Simulation summary

Compound & Symmetry & Functional & Net magnetic moment [μB per atom] \\
\hline
Lu2Sc6CrN9 & R-3 & HSE06 & 0.00 \\
Mg3MnScN4 & P2_1/c & r2SCAN & 0.00 \\
Cu3In2Sb4 & Pbca & r²SCAN+rVV10 & 0.00 \\
thorium monosilicide & Fm-3m & r²SCAN+rVV10 & 0.00 \\